* HfAgAu₆ [#12]: r²SCAN number of electrons in occupied 5d states per Hf atom 3.1, occupied Hf 5d band center relative to the Fermi level -3.45 eV, number of electrons in occupied 4d states per Ag atom 9.9, occupied Ag 4d band center relative to the Fermi level -4.50 eV, number of electrons in occupied 5d states per Au atom 9.7, occupied Au 5d band center relative to the Fermi level -4.76 eV
* YbFe₂Ge₂ [#139]: r²SCAN number of electrons in occupied 4s states per Ge atom 1.3, occupied Ge 4s band center relative to the Fermi level -9.27 eV, number of electrons in occupied 4p states per Ge atom 3.1, occupied Ge 4p band center relative to the Fermi level -3.25 eV
* Pt₇BiSb₂ [#139]: r²SCAN number of electrons in occupied 5s states per Sb atom 1.6, occupied Sb 5s band center relative to the Fermi level -10.66 eV, number of electrons in occupied 5p states per Sb atom 3.2, occupied Sb 5p band center relative to the Fermi level -5.09 eV
* Tb₃Ni₆Ga₂ [#229]: r²SCAN number of electrons in occupied 4p states per Ga atom 2.5, occupied Ga 4p band center relative to the Fermi level -3.28 eV